First-principles data

Compound	Space group	Functional	Result
Rb2PbCl6	Fm-3m	r²SCAN+rVV10	electron occupation of the 4p subshell per rubidium atom 6.0; barycentre of the filled part of the Rb 4p band referenced to the valence band edge E<sub>v</sub> -8.47 eV; electron occupation of the 6s subshell per lead atom 1.3; barycentre of the filled part of the Pb 6s band referenced to the valence band edge E<sub>v</sub> -7.69 eV; electron occupation of the 6p subshell per lead atom 1.7; electron occupation of the 3p subshell per chlorine atom 5.5
LiCaNpO5	C2/c	DFT-r2SCAN	mean atomic volume 13.9 Å³ per atom
Sr4Ge5Si2	P2/m	DFT-r2SCAN	C<sub>46</sub> -1.2 GPa
CH4AgClN2S	Pbca	DFT-HSE06	calculated direct band gap 4.03 eV; calculated electronic band gap E<sub>g</sub> with SOC included 3.91 eV